Calculated properties

[r²SCAN] CuAlS2 (space group R3m, No. 160): formation energy = -0.9 eV per atom
[r²SCAN] ScAl3C3 (space group P6_3/mmc, No. 194) (remark: without LO-TO splitting): highest zone-center phonon = 830 cm⁻¹
[TM] Nb2FeIr3 (space group Cmmm): magnetic moment = 0.2 μB per atom
[SG4] W5Ta (space group P4/mmm, No. 123), +2% biaxial strain in (001), no Poisson relaxation: density of states within about 0.2 eV of the Fermi level = 0.388 states/eV per atom, energy relative to the unstrained cell = 26.61 meV/atom, mean in-plane stress, positive in tension = 12.79 GPa
[PBEsol+DMFT] MnFeZrGe2 (space group I-4m2, No. 119), under 1.5 GPa: calculated band gap = 0.0 eV
[r²SCAN+D3(BJ)] LuScH2Br4 (space group P-62m): formation energy = -1.7 eV per atom
[HSE] BaPtO3 (space group Cmcm, No. 63): calculated smallest direct gap = 2.526 eV
[HSE] Cd5Mg2Se2Te5 (space group R3m, No. 160): calculated band gap = 1.4 eV
[HSE] ordered Sr2AsCl0.5Br0.5 (space group P-1, No. 2), under 6 GPa: electron effective mass = 0.31 electron masses
[GGA-PBEsol] Mo2C (space group Pnma, No. 62), same cell size and shape as Nb2C: density of states within about 0.4 eV of the Fermi level = 0.663 states/eV per atom
[r²SCAN] Hf5SnSi2 (space group I4/mcm, No. 140): density = 11.44 g/cm³, mean distance to the nearest neighbour = 2.728 Å, lattice constant a = 6.999 Å, lattice constant c = 12.65 Å, mean distance from the Hf site to its first shell of neighbours = 2.966 Å
[HSEsol] CoIr2In3 (space group P-3m1, No. 164), same cell size and shape as CoNi2In3: magnetic moment = 0.3 μB per atom
[LDA] F (space group Fmmm, No. 69): volume = 10 Å³ per atom
[r²SCAN] MoAlOF2 (space group P4/mmm, No. 123), same cell size and shape as MoInOF2 (remark: doubtful): largest spin moment on one atom = 0.985 μB
[r²SCAN] ordered Sr0.5Ca0.5SO4 (space group R-3, No. 148), uniaxially strained by +1.6% along [0001]: volume = 13 Å³ per atom
[r²SCAN+rVV10] Y2PdCu3Ga4 (space group P-4m2, No. 115): formation energy = -0.6 eV per atom
[r²SCAN+SOC] CuIn2SbSe2 (space group I-4m2, No. 119): formation energy = -0.4 eV per atom
[GGA-PBEsol] Na2H4GaO4Cl (space group P4/nmm, No. 129): volume = 12 Å³ per atom
[r²SCAN+D3(BJ)] C6H2B2Cl2Se4 (space group P-1, No. 2), -3% biaxial strain in (001), no Poisson relaxation: electron effective mass = 1.11 electron masses
[AM05] ordered Sr0.5Ca0.5NiO2 (space group I4/mmm, No. 139): density of states within about 0.2 eV of the Fermi level = 0.755 states/eV per atom, spin polarisation near the Fermi level = -62.84 %, largest spin moment on one atom = 0.511 μB
[PET-OMat-S+D3(BJ) (machine-learned potential)] ordered Cs0.5K0.5GeAs (space group P3m1, No. 156): shear modulus (Hill average) = 18.76 GPa, Young's modulus (Hill average) = 46.47 GPa, elastic constant C11 = 51.74 GPa, elastic constant C12 = 19.25 GPa, elastic constant C13 = 17.11 GPa, elastic constant C33 = 56.02 GPa
[HSE12s] La2Bi4O9 (space group C2, No. 5): calculated band gap = 2.5 eV
[SevenNet-l3i5 (machine-learned potential)] TaCoSi (space group F-43m, No. 216): longitudinal speed of sound in a polycrystal = 4.689 km/s, transverse speed of sound in a polycrystal = 1.806 km/s, elastic Debye temperature = 246.7 K
[GGA-PBEsol] Ta2NbVC3 (space group Cm): calculated band gap = 0.0 eV
[HSE] EuNi2In2 (space group C2/m): magnetic moment = 1.4 μB per atom
[HSE06+D3] C10H8N2S2 (space group P2_1/c, No. 14), under 0.5 GPa: longest distance from S to its first shell of neighbours = 1.737 Å, change in volume = -4.333 %
[SevenNet-0 (machine-learned potential)] TaWCo9Cu (space group R3m, No. 160) (remark: without LO-TO splitting): highest zone-center phonon = 273 cm⁻¹
[r²SCAN] V2TiTa2C5 (space group R3m, No. 160): calculated band gap = 0.0 eV
[r²SCAN+D3(BJ)] NbP6O12 (space group R-3, No. 148), +1.2% biaxial strain parallel to (0001): lattice constant a = 10.26 Å, lattice constant c = 9.185 Å, density = 2.801 g/cm³, mean distance to the nearest neighbour = 1.632 Å, shortest distance from P to its first shell of neighbours = 1.593 Å, longest distance from P to its first shell of neighbours = 1.653 Å
[MACE-MPA-0 (machine-learned potential)] ordered Cd0.75Zn0.25S0.25Se0.75 (space group P3m1, No. 156), uniaxially strained by -0.75% along [1-100]: energy relative to the unstrained cell = 0.176 meV/atom, uniaxial stress, positive in tension = -0.274 GPa
[r²SCAN-L] Ba4As2S (space group Fd-3m), on the lattice of Ba4P2S: calculated smallest direct gap = 0.976 eV
[MACE-MPA-0 (machine-learned potential)] hexagonal La2O2S, +4.5% biaxial strain parallel to (0001): energy relative to the unstrained cell = 33.95 meV/atom, mean in-plane stress, positive in tension = 5.572 GPa